As measured, BaSnO3 (Pm-3m) has a refractive index of 1.92 (single crystal, at 1800 nm, melt-grown). We ran r²SCAN on cubic BaSnO3 (Pm-3m) (on the r2SCAN+D4 structure) (remark: of the electrons alone, at long wavelengths) and found that its index of refraction (n) is 2.08 and its birefringence Δn is 0.000. We ran OFR2 on half-Heusler LuPtBi and found that its enthalpy of formation is -1.04 eV per atom.